Task: estimate the DFT (r2SCAN) result for Fe7Ga (space group I4/mmm, No. 139).
Answer: ΔHf -0.06 eV per atom

Task: estimate the DFT (r2SCAN) result for Ag2AuF (space group R3m).
Answer: ΔHf -0.53 eV per atom

Q: What does DFT (r2SCAN) give for Ni3Nb7O20 (space group P-1, No. 2)?
A: The ΔHf is -2.57 eV per atom.

Task: estimate the DFT (r2SCAN) result for V2W2O11 (space group Amm2, No. 38).
Answer: ΔHf -2.28 eV per atom

Task: estimate the hybrid DFT (HSE06) result for Cu2SiSe3 (space group Imm2).
Answer: ΔHf -0.41 eV per atom

Task: estimate the HSEsol result for SrPbSe2 (space group Fd-3m, No. 227).
Answer: ΔHf -1.43 eV per atom

Task: estimate the HSE06+D3 result for Cs2LiCuTe2 (space group Pccm).
Answer: ΔHf -0.96 eV per atom

Q: What does r2SCAN+rVV10 give for PdSc2Te2 (space group I4/mmm, No. 139)?
A: The ΔHf is -1.03 eV per atom.

Task: estimate the DFT (r2SCAN) result for Zr6Pb2C3H4 (space group R-3m, No. 166).
Answer: ΔHf -0.78 eV per atom

Q: What does r2SCAN+rVV10 give for Ba5SiB2N6 (space group Imm2, No. 44)?
A: The ΔHf is -1.12 eV per atom.

Task: estimate the r2SCAN+rVV10 result for SnSe (space group Imm2, No. 44).
Answer: ΔHf -0.44 eV per atom
Experimentally, SnSe (Pnma) has a formation enthalpy of -86.4 kJ/mol.

Q: What does hybrid DFT (HSE06) give for Ag2Au4In3Ga3O12 (space group C2/m, No. 12)?
A: The ΔHf is -1.09 eV per atom.

Task: estimate the DFT (r2SCAN) result for KVO3 (space group Pbcn, No. 60).
Answer: ΔHf -2.53 eV per atom
Measurements on KVO3 (orthorhombic, Pbcm) find a formation enthalpy of -1170 kJ/mol.

Task: estimate the DFT (r2SCAN) result for Li17Mg18Ni4 (space group I4/mmm, No. 139).
Answer: ΔHf -0.02 eV per atom

Q: What does DFT (r2SCAN) give for RhCuGa2 (space group Fm-3m)?
A: The ΔHf is -0.33 eV per atom.

Task: estimate the DFT (r2SCAN) result for Rb2NbO3 (space group C2/m, No. 12).
Answer: ΔHf -2.16 eV per atom

Q: What does DFT (r2SCAN) give for TiTaFeCoAs2 (space group Pmn21, No. 31)?
A: The ΔHf is -0.61 eV per atom.

Task: estimate the DFT (r2SCAN) result for Ge4Se3S (space group Pmn21).
Answer: ΔHf -0.16 eV per atom

Q: What does DFT (r2SCAN) give for RhTi3V4S14 (space group P3)?
A: The ΔHf is -1.24 eV per atom.

Q: What does HSEsol give for Ba8Bi8AtCl39 (space group P2, No. 3)?
A: The ΔHf is -1.71 eV per atom.

Q: What does r2SCAN+rVV10 give for AlBH4 (space group F-43m, No. 216)?
A: The ΔHf is 0.25 eV per atom.

Q: What does DFT (r2SCAN) give for Ni2Pt9CuZn3Al (space group Pmmm, No. 47)?
A: The ΔHf is -0.46 eV per atom.

Q: What does r2SCAN+rVV10 give for RbCuTe (space group P63/mmc, No. 194)?
A: The ΔHf is -0.68 eV per atom.

Task: estimate the DFT (r2SCAN) result for WGe (space group P4/nmm, No. 129).
Answer: ΔHf 0.11 eV per atom

Task: estimate the DFT (r2SCAN) result for Mo3Si4 (space group I4/mmm, No. 139).
Answer: ΔHf -0.41 eV per atom

Task: estimate the DFT (r2SCAN) result for ReOsGaSi2 (space group I4mm).
Answer: ΔHf -0.30 eV per atom

Q: What does DFT (r2SCAN) give for Ho4HgS2 (space group Cmcm, No. 63)?
A: The ΔHf is -1.52 eV per atom.

Task: estimate the r2SCAN+rVV10 result for Li2MoTe2 (space group R-3c, No. 167).
Answer: ΔHf -0.71 eV per atom

Task: estimate the r2SCAN+rVV10 result for Nd7B8C8TeSeS3 (space group P1, No. 1).
Answer: ΔHf -1.01 eV per atom

Task: estimate the DFT (r2SCAN) result for In2WO4 (space group Fd-3m, No. 227).
Answer: ΔHf -1.61 eV per atom

Q: What does r2SCAN+rVV10 give for LiHg2InS4 (space group Pmn21)?
A: The ΔHf is -0.66 eV per atom.

Q: What does DFT (r2SCAN) give for TaCo3 (space group P63/mmc, No. 194)?
A: The ΔHf is -0.08 eV per atom.